compound	space group	system	functional	result
Ba<sub>3</sub>Ga<sub>3</sub>NbSi<sub>2</sub>O<sub>14</sub>	P321, #150	-	r²SCAN	LTC in the direction of easiest heat flow at room temperature from the phonon Boltzmann equation at the r2SCAN level 3.54 W/(m K)
SrCaMgBi2	Cmc21	-	r2SCAN+rVV10	LTC in the direction of easiest heat flow at room temperature from the phonon Boltzmann equation at the r2SCAN level 2.22 W/(m K)
ordered Sc<sub>0.125</sub>Al<sub>0.875</sub>N	Cm, #8	-	r²SCAN	LTC in the direction of easiest heat flow at room temperature from the phonon Boltzmann equation at the r2SCAN level 105.32 W/(m K)
ordered CuIn<sub>0.5</sub>Ga<sub>0.5</sub>Te<sub>0.5</sub>S<sub>1.5</sub>	P1, #1	-	r²SCAN	LTC in the direction of easiest heat flow at room temperature from the phonon Boltzmann equation at the r2SCAN level 6.08 W/(m K)
orthorhombic K<sub>3</sub>SbS<sub>4</sub>	-	-	r2SCAN+rVV10	LTC in the direction of easiest heat flow at room temperature from the phonon Boltzmann equation at the r2SCAN level 0.48 W/(m K); Δκ<sub>L</sub>/κ<sub>L</sub> from natural to isotopically pure composition (r2SCAN+vdW, 300 K) 0.64 %
ordered MgSe<sub>0.2</sub>S<sub>0.8</sub>	I4/mmm, #139	-	r²SCAN	LTC in the direction of easiest heat flow at room temperature from the phonon Boltzmann equation at the r2SCAN level 8.48 W/(m K)
Rb<sub>2</sub>NiP<sub>2</sub>	Cmcm, #63	-	r2SCAN+rVV10	LTC in the direction of easiest heat flow at room temperature from the phonon Boltzmann equation at the r2SCAN level 1.84 W/(m K)
Cd<sub>3</sub>Ti<sub>2</sub>O<sub>7</sub>	Cmc2<sub>1</sub>, #36	-	r²SCAN	LTC in the direction of easiest heat flow at room temperature from the phonon Boltzmann equation at the r2SCAN level 2.59 W/(m K)
Sr<sub>4</sub>LaO(BO<sub>3</sub>)<sub>3</sub>	Cm, #8	-	r²SCAN	LTC in the direction of easiest heat flow at room temperature from the phonon Boltzmann equation at the r2SCAN level 1.37 W/(m K)
Ba2HfO4	I4/mmm	-	r²SCAN	LTC in the direction of easiest heat flow at room temperature from the phonon Boltzmann equation at the r2SCAN level 5.12 W/(m K)
SrZnAsF	P4/nmm, #129	-	r²SCAN	LTC in the direction of easiest heat flow at room temperature from the phonon Boltzmann equation at the r2SCAN level 4.87 W/(m K)
InGeSe<sub>3</sub>	R-3, #148	temperature: 300	r2SCAN+rVV10	LTC in the direction of easiest heat flow at room temperature from the phonon Boltzmann equation at the r2SCAN level 4.65 W/(m K); isotope-pure κ<sub>ph</sub> at room temperature, averaged over directions (BTE, r2SCAN) 3.54 W/(m K); 4ph scattering rate Γ<sub>4ph</sub> normalised by the total rate for heat-carrying modes at room temperature (BTE with r2SCAN force constants) 6.2 %; phonon mean free path at which the normalized cumulative κ<sub>L</sub> reaches 0.5 (BTE with r2SCAN, T = 300 K) 48.4 nm; κ<sub>ph</sub>,a (300 K, r2SCAN BTE) 4.65 W/(m K); r2SCAN lattice thermal conductivity κ<sub>L</sub> in the b direction at room temperature from the phonon Boltzmann equation 4.65 W/(m K)
Cu<sub>2</sub>ZnSiTeSe<sub>3</sub>	P1, #1	temperature: 300	r2SCAN+rVV10	LTC in the direction of easiest heat flow at room temperature from the phonon Boltzmann equation at the r2SCAN level 5.24 W/(m K); isotope-pure κ<sub>ph</sub> at room temperature, averaged over directions (BTE, r2SCAN) 5.15 W/(m K); 4ph scattering rate Γ<sub>4ph</sub> normalised by the total rate for heat-carrying modes at room temperature (BTE with r2SCAN force constants) 12.6 %; phonon mean free path at which the normalized cumulative κ<sub>L</sub> reaches 0.5 (BTE with r2SCAN, T = 300 K) 128.0 nm; κ<sub>ph</sub>,a (300 K, r2SCAN BTE) 5.09 W/(m K); r2SCAN lattice thermal conductivity κ<sub>L</sub> in the b direction at room temperature from the phonon Boltzmann equation 5.09 W/(m K)
CdGa<sub>4</sub>As<sub>4</sub>S	R3m, #160	-	r2SCAN+rVV10	LTC in the direction of easiest heat flow at room temperature from the phonon Boltzmann equation at the r2SCAN level 18.92 W/(m K)
Hf<sub>2</sub>TiO<sub>6</sub>	P4<sub>2</sub>/mnm, #136	-	r²SCAN	LTC in the direction of easiest heat flow at room temperature from the phonon Boltzmann equation at the r2SCAN level 8.26 W/(m K)
ordered MgSiSb<sub>0.5</sub>P<sub>1.5</sub>	C2, #5	-	r²SCAN	LTC in the direction of easiest heat flow at room temperature from the phonon Boltzmann equation at the r2SCAN level 14.59 W/(m K)
BiCuTe2	Pnma	-	r2SCAN+rVV10	LTC in the direction of easiest heat flow at room temperature from the phonon Boltzmann equation at the r2SCAN level 1.80 W/(m K)
CdPt<sub>3</sub>O<sub>6</sub>	Cmmm, #65	-	r²SCAN	LTC in the direction of easiest heat flow at room temperature from the phonon Boltzmann equation at the r2SCAN level 52.10 W/(m K)
Ba<sub>3</sub>Si<sub>2</sub>As<sub>4</sub>	C2/c, #15	-	r2SCAN+rVV10	LTC in the direction of easiest heat flow at room temperature from the phonon Boltzmann equation at the r2SCAN level 1.70 W/(m K)
ordered Ga<sub>0.5</sub>Al<sub>0.5</sub>Sb	I-42d, #122	temperature: 300	r2SCAN+rVV10	LTC in the direction of easiest heat flow at room temperature from the phonon Boltzmann equation at the r2SCAN level 42.80 W/(m K); isotope-pure κ<sub>ph</sub> at room temperature, averaged over directions (BTE, r2SCAN) 42.69 W/(m K); 4ph scattering rate Γ<sub>4ph</sub> normalised by the total rate for heat-carrying modes at room temperature (BTE with r2SCAN force constants) 18.1 %; phonon mean free path at which the normalized cumulative κ<sub>L</sub> reaches 0.5 (BTE with r2SCAN, T = 300 K) 1267.5 nm; κ<sub>ph</sub>,a (300 K, r2SCAN BTE) 42.80 W/(m K); r2SCAN lattice thermal conductivity κ<sub>L</sub> in the b direction at room temperature from the phonon Boltzmann equation 42.80 W/(m K)
Ga<sub>2</sub>SnTe	I-42d, #122	-	r2SCAN+rVV10	LTC in the direction of easiest heat flow at room temperature from the phonon Boltzmann equation at the r2SCAN level 9.71 W/(m K); Δκ<sub>L</sub>/κ<sub>L</sub> from natural to isotopically pure composition (r2SCAN+vdW, 300 K) 1.76 %
Ba<sub>3</sub>SiO<sub>5</sub>	I4/mcm, #140	-	r²SCAN	LTC in the direction of easiest heat flow at room temperature from the phonon Boltzmann equation at the r2SCAN level 1.41 W/(m K)
half-Heusler LiMgSb	F-43m	-	r²SCAN	LTC in the direction of easiest heat flow at room temperature from the phonon Boltzmann equation at the r2SCAN level 10.70 W/(m K)
PbZrO<sub>4</sub>	P2/c, #13	temperature: 300	r²SCAN	LTC in the direction of easiest heat flow at room temperature from the phonon Boltzmann equation at the r2SCAN level 10.36 W/(m K); isotope-pure κ<sub>ph</sub> at room temperature, averaged over directions (BTE, r2SCAN) 8.90 W/(m K); 4ph scattering rate Γ<sub>4ph</sub> normalised by the total rate for heat-carrying modes at room temperature (BTE with r2SCAN force constants) 3.4 %; phonon mean free path at which the normalized cumulative κ<sub>L</sub> reaches 0.5 (BTE with r2SCAN, T = 300 K) 45.7 nm; κ<sub>ph</sub>,a (300 K, r2SCAN BTE) 9.62 W/(m K); r2SCAN lattice thermal conductivity κ<sub>L</sub> in the b direction at room temperature from the phonon Boltzmann equation 6.82 W/(m K)
Al<sub>4</sub>TiO<sub>8</sub>	C2/m, #12	-	r²SCAN	LTC in the direction of easiest heat flow at room temperature from the phonon Boltzmann equation at the r2SCAN level 30.79 W/(m K)
half-Heusler ThPtSn	-	-	r²SCAN	LTC in the direction of easiest heat flow at room temperature from the phonon Boltzmann equation at the r2SCAN level 4.09 W/(m K)
Ti<sub>3</sub>Sn<sub>7</sub>O<sub>20</sub>	Cmmm, #65	-	r²SCAN	LTC in the direction of easiest heat flow at room temperature from the phonon Boltzmann equation at the r2SCAN level 18.60 W/(m K); lattice thermal conductivity enhancement on isotopic purification at room temperature (r2SCAN) 2.26 %
LaTa<sub>3</sub>O<sub>9</sub>	P2<sub>1</sub>/m, #11	-	r²SCAN	LTC in the direction of easiest heat flow at room temperature from the phonon Boltzmann equation at the r2SCAN level 1.81 W/(m K)
IrTaO<sub>4</sub>	I4<sub>1</sub>md, #109	-	r²SCAN	LTC in the direction of easiest heat flow at room temperature from the phonon Boltzmann equation at the r2SCAN level 14.52 W/(m K)
HgCd2Te3	Cmc21	-	r2SCAN+rVV10	LTC in the direction of easiest heat flow at room temperature from the phonon Boltzmann equation at the r2SCAN level 0.98 W/(m K)
FeSi-type RuGe	-	-	r²SCAN	LTC in the direction of easiest heat flow at room temperature from the phonon Boltzmann equation at the r2SCAN level 8.95 W/(m K)
ZnAl<sub>2</sub>GeN<sub>4</sub>	Pmn2<sub>1</sub>, #31	temperature: 300	r²SCAN	LTC in the direction of easiest heat flow at room temperature from the phonon Boltzmann equation at the r2SCAN level 77.08 W/(m K); isotope-pure κ<sub>ph</sub> at room temperature, averaged over directions (BTE, r2SCAN) 77.59 W/(m K); 4ph scattering rate Γ<sub>4ph</sub> normalised by the total rate for heat-carrying modes at room temperature (BTE with r2SCAN force constants) 3.0 %; phonon mean free path at which the normalized cumulative κ<sub>L</sub> reaches 0.5 (BTE with r2SCAN, T = 300 K) 589.7 nm; κ<sub>ph</sub>,a (300 K, r2SCAN BTE) 77.08 W/(m K); r2SCAN lattice thermal conductivity κ<sub>L</sub> in the b direction at room temperature from the phonon Boltzmann equation 65.63 W/(m K)